crystal & space group & system & method & remark & result \\
\hline
Rh8InGaAl6 & I4/mmm & - & PBEsol+DMFT & - & largest lasting moment of a d shell in the paramagnet 0.046 μB; largest instantaneous moment of a d shell 1.130 μB; mass enhancement of the quasiparticles 1.085 \\
GeBi2S4 & R-3m & two-dimensional crystal, 1L & r²SCAN & - & hole mass (harmonic mean over directions) 1.034 m_e \\
Si3GeSn2 & P3m1 & - & HSE & - & density of states within about 0.4 eV of the Fermi level 0.122 states/eV per atom \\
V4W3Cr & P4/mmm & - & DFT-LDA & - & density of states within about 0.4 eV of the Fermi level 0.916 states/eV per atom \\
Cs2Fe4SbP3 & Amm2 & - & PET-OMat-S (machine-learned potential) & - & bulk modulus 35 GPa \\
TaNbWMo & F-43m & neutral Ta vacancy, 32-atom cell & GGA-PBEsol & - & density of states within about 0.4 eV of the Fermi level 0.753 states/eV per atom \\
K2NaCuF6 & Fm-3m & - & SevenNet-l3i5 (machine-learned potential) & not the ground state & bulk modulus 46 GPa \\
YNi4P2 & P42/mnm & - & SevenNet-l3i5 (machine-learned potential) & - & volume 13 Å³/atom \\